Simulation summary

RhLaSi3 (space group I4mm), r2SCAN-optimized geometry; r2SCAN + Boltzmann transport with a constant mean free path (remark: not checked against measurements); transverse orbital magnetoresistance Δρ/ρ (averaged over three axes, with field times mean free path at 100 T nm) 0.81 %; transverse orbital magnetoresistance Δρ/ρ (averaged over three axes, with field times mean free path at 1000 T nm) 31 %; longitudinal orbital magnetoresistance Δρ/ρ (averaged over three axes, with field times mean free path at 100 T nm) 0.37 %; longitudinal orbital magnetoresistance Δρ/ρ (averaged over three axes, with field times mean free path at 1000 T nm) 13 %
splitting of chemisorbed SiH2I2 into adsorbed SiHI2 and a hydrogen adatom on Si-terminated MoSi2(112) with the tetragonal structure; r2SCAN+rVV10//rev-vdW-DF2 (remark: the same calculation in rev-vdW-DF2 missed its lab check); activation barrier from the adsorbed reactant 0.29 eV; energy of the transition state relative to the gas-phase reactant -0.35 eV
Ta grown pseudomorphically on Mo(100), 2-layer film; r2SCAN+rVV10 (remark: the slab's magnetism may be an artefact); work function 4.40 eV; shortest distance from the first layer to substrate Mo 2.75 Å; Bader charge per atom of the first layer 0.38 e; magnitude of the top layer's Hirshfeld spin moment per atom 0.01 μB; top layer's d-band centre relative to the Fermi level 0.66 eV
zinc blende AlN with Mg on 25% of the cation sites and Ti on 25% of the cation sites, stress-free, one quasi-random Al24Mg12Ti12N48 cell; HSE06 on r2SCAN+rVV10 geometries (remark: not checked against measurements); highest filled level relative to the wurtzite phase's (aligned at the anions) -0.03 eV; lowest empty level relative to the wurtzite phase's (aligned at the anions) -0.36 eV
conversion of adsorbed Ru(C2H5)Cl(CO)3 and adsorbed hydrogen into adsorbed RuCl(CO)3 and adsorbed C2H6 on Ru(0001); harmonic transition-state theory on r2SCAN+rVV10//rev-vdW-DF2 (remark: the same calculation in rev-vdW-DF2 missed its lab check on barriers; a ligand is bound by another atom than usual); log10 of the forward rate constant in s⁻¹ (200 °C, per site at unit coverages) -0.3; log10 of the forward rate constant in s⁻¹ (300 °C, per site at unit coverages) 2.1; log10 of the forward rate constant in s⁻¹ (400 °C, per site at unit coverages) 3.8
iridium (space group Fm-3m), free-standing (111) slab, 3.11 nm thick,, 14 monolayers; RPBE on rescaled r2SCAN geometries (remark: not checked against measurements); excess energy over the bulk crystal (0 K) 0.122 eV/atom; excess energy per nominal surface area (0 K) 2.08 J/m²
S-decorated O vacancy near the interface of amorphous Al2O3 on amorphous InGaZnO4, 0.7 Å deep in a-InGaZnO4, measured from interface 2; HISS (remark: one site in one model; not checked against measurements); binding energy (positive if bound) relative to a free S atom (charge +1 before and after) 3.73 eV; binding energy (positive if bound) relative to a free S atom (charge 0 before and after) 4.76 eV
hydrogen interstitial (H_i) in the vicinity of the SiO2–4H-SiC(1-100) interface, 2.0 Å into the 4H-SiC from interface 1, bonded to 1 C + 1 Si at charge +1, bonded to 1 C at charge -1; DFT-r2SCAN (remark: one site in one model; the same calculation in HSE06 missed its lab check); effective correlation energy U (charge 0) -0.24 eV
the gas-phase dissociation SnCp2 → SnCp + Cp; PBE0-D3(BJ)//ωB97X-D3(BJ) (remark: not checked against measurements); bond dissociation energy at 0 K 2.70 eV
*CH3N(C)CH2CNCH3 → *CH3N(C)CH2CNCH2 + *H over Co(0001); rev-vdW-DF2 (remark: not checked against measurements); reaction energy (each species adsorbed separately) 0.41 eV
zinc blende ZnTe, La replacing Zn; r2SCAN+rVV10 (remark: this charge state isn't settled); distance from the La atom to its nearest neighbour, Zn (charge 0) 2.93 Å; displacement of the La atom from the lattice site (charge 0) 2.04 Å; distance from the La atom to its nearest neighbour, Zn (charge -1) 2.94 Å; displacement of the La atom from the lattice site (charge -1) 1.21 Å
Er-substituted wurtzite GaN (4.17% cation-site substitution), single-domain, fully relaxed Ga46Er2N48 supercell, one special quasi-random structure; DFT-HSE06 (remark: not checked against measurements); piezoelectric constant e33 0.87 C/m²; piezoelectric constant e31 -0.44 C/m²; piezoelectric constant e15 -0.30 C/m²; piezoelectric constant e31,f of a clamped film -0.68 C/m²
one Ag atom on a free-standing h-BN sheet, one layer thick, with a 21.8° grain boundary built from 5-7 dislocation cores with B-B bonds; rev-vdW-DF2 on r2SCAN+rVV10 geometries (remark: not checked against measurements); barrier to pass through the sheet from where it lands (from above) 5.47 eV; barrier to pass through the sheet from where it lands (from below) 5.16 eV
α-cristobalite SiO2(101) with 4.9 Q3 silanols (single Si-OH) per nm², reaction O-Zr(C5H5)(NMe2)2* + H → O-Zr(C5H5)(NMe2)* + HNMe2 (ligand's removal by a hydrogen atom; following O-H* + ZrCp(NMe2)3 → O-Zr(C5H5)(NMe2)2* + HNMe2; the grafted Zr is bonded to one O of the surface), 1.63 nm² simulation cell; r2SCAN+rVV10 (remark: not checked against measurements; other bonds change too); reaction energy (from the separated reactants to the separated products) -0.73 eV; reaction energy (from the separated reactants to the adsorbed products, before desorption) -1.94 eV; desorption energy of the gaseous product 1.20 eV
a-InGaZnO4 (cooling rate 3 K/ps), Zn atom (bonded to 5 O; 3.68 Å from the defect) at interstitial H (charge +1; as a hydroxyl; nearest metals In at 2.6 Å, Zn at 2.6 Å, In at 2.6 Å, Ga at 2.7 Å and Zn at 2.9 Å); DFT-r2SCAN (remark: such values missed their lab check; a learned potential made the glass; includes a lasting rearrangement of the glass); quadrupole coupling C_Q of ⁶⁷Zn 13.9 MHz; field-gradient asymmetry η 0.61
silicon (space group Fd-3m), interstitial He at the (111) extrinsic stacking fault, charge state 0; HSE06 on r2SCAN geometries (VASP) (remark: not checked against measurements); segregation energy (on the lowest site in or beside the fault, negative if bound) -0.318 eV